First-principles data

bare Ru(10-10), full inhibitor layer of (dimethylamino)trimethylsilane (bound by SiMe3(NMe2) → SiC5H14N* + ½ H2), 0.92 nm² cell, 2.2 molecules per nm²
functional: r²SCAN+rVV10
surface work function: 3.41 eV

pristine (100) surface of TiN, full inhibitor layer of 1-hexene (bound by BuCHCH2 → C6H11* + ½ H2), 1.78 nm² cell, 3.4 molecules per nm²
functional: r²SCAN+rVV10
remark: its electronic state is in doubt; the full layer is unfavourable at 200 °C and 100 Pa; this layer may not form
surface work function: 3.40 eV